First-principles data

Within HSE06 hybrid DFT, the Sc_{Ge} defect in tetragonal germanium dioxide (minimum-energy configuration at every charge state) (remark: the supercell may bias an open shell's anisotropy; not checked against measurements) is found to have a (0/-1) charge transition level above the VBM at -1.5% hydrostatic volume change of 0.229 eV, a (0/-1) charge transition level above the VBM at +1.5% hydrostatic volume change of 0.260 eV, a CTL (0/-1) referenced to the valence band edge, -2% in-plane biaxial strain on (001) of 0.231 eV, a CTL (0/-1) referenced to the valence band edge, +2% in-plane biaxial strain on (001) of 0.281 eV, a defect level E(0/-1) − E_v, uniaxially stressed along [100] to -1% strain of 0.248 eV and a defect level E(0/-1) − E_v, uniaxially stressed along [100] to +1% strain of 0.254 eV.
Within HSE06 hybrid DFT, the Re_{Ge} defect in diamond-cubic germanium [Fd-3m, cubic] (minimum-energy configuration at every charge state) is found to have a (0/-1) charge transition level above the VBM at -1.5% hydrostatic volume change of 0.116 eV, a (0/-1) charge transition level above the VBM at +1.5% hydrostatic volume change of 0.123 eV, a charge transition level ε(0/-1) relative to the VBM at -2% biaxial strain in the (001) plane, most favorable defect orientation of 0.041 eV, a (0/-1) charge transition level above the VBM at -1% strain under uniaxial stress along [110], most favorable defect orientation of 0.057 eV and a (0/-1) charge transition level above the VBM at +1% strain under uniaxial stress along [110], most favorable defect orientation of 0.081 eV.
Within HSE06 hybrid DFT, a Ta_{Hf}-Mg_{Hf} pair in m-hafnium oxide (minimum-energy configuration at every charge state) (remark: the supercell may bias an open shell's anisotropy; not checked against measurements) is found to have a (-1/-2) charge transition level above the VBM at -1.5% hydrostatic volume change of 5.120 eV, a (-1/-2) charge transition level above the VBM at +1.5% hydrostatic volume change of 4.991 eV, a CTL (-1/-2) referenced to the valence band edge, -2% in-plane biaxial strain on (001) of 5.200 eV, a CTL (-1/-2) referenced to the valence band edge, +2% in-plane biaxial strain on (001) of 4.921 eV, a defect level E(-1/-2) − E_v, uniaxially stressed along [100] to -1% strain of 5.103 eV and a defect level E(-1/-2) − E_v, uniaxially stressed along [100] to +1% strain of 4.986 eV.
Within HSE06 hybrid DFT, a Mg_{Al}-Hf_{Al} pair in theta-alumina [C2/m, monoclinic] (minimum-energy configuration at every charge state) (remark: the supercell may bias an open shell's anisotropy; not checked against measurements) is found to have a (+1/0) charge transition level above the VBM at -1.5% hydrostatic volume change of 0.136 eV, a (+1/0) charge transition level above the VBM at +1.5% hydrostatic volume change of 0.180 eV, a CTL (+1/0) referenced to the valence band edge, -2% in-plane biaxial strain on (001) of 0.116 eV, a CTL (+1/0) referenced to the valence band edge, +2% in-plane biaxial strain on (001) of 0.194 eV, a defect level E(+1/0) − E_v, uniaxially stressed along [100] to -1% strain of 0.152 eV and a defect level E(+1/0) − E_v, uniaxially stressed along [100] to +1% strain of 0.162 eV.
A S_{O}-Be_{Ga} pair in monoclinic gallium oxide (minimum-energy configuration at every charge state) was studied in HSE06 hybrid DFT (remark: its two charges lie on unlike sites or axes; not checked against measurements), where its (+3/+1) charge transition level above the VBM at -1.5% hydrostatic volume change equals 1.729 eV, its (+3/+1) charge transition level above the VBM at +1.5% hydrostatic volume change equals 1.885 eV, its CTL (+3/+1) referenced to the valence band edge, -2% in-plane biaxial strain on (001) equals 1.769 eV, its CTL (+3/+1) referenced to the valence band edge, +2% in-plane biaxial strain on (001) equals 1.764 eV, its defect level E(+3/+1) − E_v, uniaxially stressed along [100] to -1% strain equals 1.825 eV and its defect level E(+3/+1) − E_v, uniaxially stressed along [100] to +1% strain equals 1.788 eV.
Within HSE06 hybrid DFT, a Nb_{Zr}-La_{Zr} pair in monoclinic zirconia (minimum-energy configuration at every charge state) (remark: the supercell may bias an open shell's anisotropy; its two charges lie on unlike sites or axes; not checked against measurements) is found to have a (0/-1) charge transition level above the VBM at -1.5% hydrostatic volume change of 4.060 eV, a (0/-1) charge transition level above the VBM at +1.5% hydrostatic volume change of 4.025 eV, a CTL (0/-1) referenced to the valence band edge, +2% in-plane biaxial strain on (001) of 3.884 eV, a defect level E(0/-1) − E_v, uniaxially stressed along [100] to -1% strain of 4.080 eV and a defect level E(0/-1) − E_v, uniaxially stressed along [100] to +1% strain of 3.985 eV.
A V_{In}-Sn_{In} pair in CuAu-type In0.5Ga0.5As (ordered alloy, ground-state structure in each charge state) was studied in HSE06 hybrid DFT (remark: not checked against measurements), where its (-1/-2) charge transition level above the VBM at -1.5% hydrostatic volume change equals 0.460 eV, its (-1/-2) charge transition level above the VBM at +1.5% hydrostatic volume change equals 0.451 eV, its CTL (-1/-2) referenced to the valence band edge, -2% in-plane biaxial strain on (001) equals 0.486 eV, its CTL (-1/-2) from the valence band edge at -1% strain, uniaxial loading along [100] of the tetragonal unit cell, most favourable orientation equals 0.466 eV and its CTL (-1/-2) from the valence band edge at +1% strain, uniaxial loading along [100] of the tetragonal unit cell, most favourable orientation equals 0.455 eV.
Within HSE06 hybrid DFT, Zr on Si's site next to interstitial O in α-quartz SiO2 [P3221] (in its lowest form at each charge) (remark: the supercell may bias an open shell's anisotropy; depends on the cell's size; not checked against measurements) is found to have a (-1/-2) charge transition level above the VBM at -1.5% hydrostatic volume change of 4.102 eV, a (-1/-2) charge transition level above the VBM at +1.5% hydrostatic volume change of 4.015 eV, a CTL (-1/-2) referenced to the valence band edge, -2% in-plane biaxial strain on (001) of 4.150 eV, a (-1/-2) charge transition level above the VBM at -1% strain under uniaxial stress along [100], most favorable defect orientation of 4.052 eV and a (-1/-2) charge transition level above the VBM at +1% strain under uniaxial stress along [100], most favorable defect orientation of 3.999 eV.
Cu on Ga's site next to Si on Ga's site in zinc-blende GaAs [F-43m] (in its lowest form at each charge) was studied in HSE06 hybrid DFT, where its (0/-1) charge transition level above the VBM at -1.5% hydrostatic volume change equals 0.281 eV, its (0/-1) charge transition level above the VBM at +1.5% hydrostatic volume change equals 0.278 eV, its charge transition level ε(0/-1) relative to the VBM at -2% biaxial strain in the (001) plane, most favorable defect orientation equals 0.259 eV, its charge transition level ε(0/-1) relative to the VBM at +2% biaxial strain in the (001) plane, most favorable defect orientation equals 0.195 eV, its (0/-1) charge transition level above the VBM at -1% strain under uniaxial stress along [110], most favorable defect orientation equals 0.270 eV and its (0/-1) charge transition level above the VBM at +1% strain under uniaxial stress along [110], most favorable defect orientation equals 0.263 eV.
A B_{C}-As_{Si} pair in 4H-silicon carbide (minimum-energy configuration at every charge state) was studied in HSE06 hybrid DFT (remark: its two charges lie on unlike sites or axes; not checked against measurements), where its (+1/0) charge transition level above the VBM at -1.5% hydrostatic volume change equals 0.165 eV, its (+1/0) charge transition level above the VBM at +1.5% hydrostatic volume change equals 0.155 eV, its CTL (+1/0) referenced to the valence band edge, -2% in-plane biaxial strain on (001) equals 0.170 eV, its CTL (+1/0) referenced to the valence band edge, +2% in-plane biaxial strain on (001) equals 0.007 eV, its (+1/0) charge transition level above the VBM at -1% strain under uniaxial stress along [100], most favorable defect orientation equals 0.167 eV and its (+1/0) charge transition level above the VBM at +1% strain under uniaxial stress along [100], most favorable defect orientation equals 0.154 eV.
Within HSE06 hybrid DFT, a Ga_{i}-P_{N} pair in wurtzite gallium nitride [P6_3mc, hexagonal] (minimum-energy configuration at every charge state) (remark: not checked against measurements) is found to have a (+3/+1) charge transition level above the VBM at -1.5% hydrostatic volume change of 2.050 eV, a (+3/+1) charge transition level above the VBM at +1.5% hydrostatic volume change of 1.973 eV, a CTL (+3/+1) referenced to the valence band edge, -2% in-plane biaxial strain on (001) of 1.780 eV, a CTL (+3/+1) referenced to the valence band edge, +2% in-plane biaxial strain on (001) of 2.054 eV, a (+3/+1) charge transition level above the VBM at -1% strain under uniaxial stress along [100], most favorable defect orientation of 1.913 eV and a (+3/+1) charge transition level above the VBM at +1% strain under uniaxial stress along [100], most favorable defect orientation of 1.985 eV.
Within HSE06 hybrid DFT, a V_{O}-N_{O} pair in C-type scandium oxide (minimum-energy configuration at every charge state) (remark: the supercell may bias an open shell's anisotropy; not checked against measurements) is found to have a (0/-1) charge transition level above the VBM at -1.5% hydrostatic volume change of 4.565 eV, a (0/-1) charge transition level above the VBM at +1.5% hydrostatic volume change of 4.547 eV, a charge transition level ε(0/-1) relative to the VBM at -2% biaxial strain in the (001) plane, most favorable defect orientation of 4.499 eV, a charge transition level ε(0/-1) relative to the VBM at +2% biaxial strain in the (001) plane, most favorable defect orientation of 4.449 eV, a (0/-1) charge transition level above the VBM at -1% strain under uniaxial stress along [110], most favorable defect orientation of 4.551 eV and a (0/-1) charge transition level above the VBM at +1% strain under uniaxial stress along [110], most favorable defect orientation of 4.542 eV.